DFT results

With HSE06 on r²SCAN+rVV10 geometries, we obtain for a free-standing (001) film of 6 cation layers cut from polar orthorhombic (Pca21) ZrO2 (polar axis c, with 1 × (O²⁻ added on the positive face and O²⁻ taken off on the negative face) per 27 Å² cell, faces named by its polarization as cut) (remark: not checked against measurements) an energy of the uncleaved crystal above the bulk monoclinic phase (space group P21/c) of 62.7 meV per cation.